Computed values

At the DFT (r2SCAN) level, Dy3CuGeSe7 (#173) (remark: 4f levels left out) shows a computed band-gap energy of 1.47 eV.
According to r2SCAN+rVV10, SnPO3F (#14) has a computed band-gap energy of 3.68 eV.